Crystal; Symmetry; Case; Method; Remark; Impurity–vacancy binding energy (positive if attractive) [eV]
NiAl; Pm-3m; Bi migration by the vacancy mechanism, starting from Bi on Ni's site and a vacancy of Ni, whose lowest pair has Bi moved to Al's site; DFT (r2SCAN); "not checked against measurements; may not be converged with the cell's size; the host rearranges differently round the pair and the lone vacancy"; 0.84
Mo3Si; Pm-3n; Pt migration by the vacancy mechanism, on Mo's site, paired with a vacancy of Mo; PBEsol on r2SCAN geometries; not checked against measurements; 1.27